Computed values

[WC] Mg₂Cd₃S₄Te (space group I4̄m2): calculated Eg (direct) = 0.911 eV